r²SCAN gives Mn4RhAl (Amm2) a V/N of 14.1 Å³ per atom.

HSE gives CuLiPO₄ (P2₁/c) a V/N of 10.2 Å³ per atom.

r²SCAN gives SbAsS₃ (P-1) a V/N of 29.4 Å³ per atom.

r²SCAN gives CrNiSi2 (R3) a V/N of 11.7 Å³ per atom.